PET-MAD-S 1.6 (machine-learned potential) run on orthorhombic MgHF (I2₁2₁2₁) finished: volume per atom = 21.5 Å³ per atom
r²SCAN+D3(BJ) run on triclinic CsTaOI₃Br (P1) finished: bulk elastic modulus = 16 GPa